Q: What does PBEsol give for BiLi₉Sb₂ (Immm)?
A: The mean distance from Bi to its 8 nearest neighbours is 2.862 Å.